We ran r2SCAN+rVV10 on Mo2CrS2Se4 (P3m1) (remark: not the ground state; doubtful; without LO-TO splitting) and found that its highest optical phonon frequency at Γ is 466 cm⁻¹.
We ran SevenNet-l3i5 (machine-learned potential) on CrRh (Pmma) (remark: without LO-TO splitting) and found that its highest optical phonon frequency at Γ is 269 cm⁻¹.